{"formula": "cubic Rb2NaYI6", "sg": "Fm-3m", "xc": "HSE06", "calculated E_g (direct) [eV]": 4.14}
{"formula": "monoclinic BaScCl5", "sg": "C2/c", "xc": "r2SCAN", "calculated E_g (direct) [eV]": 3.31}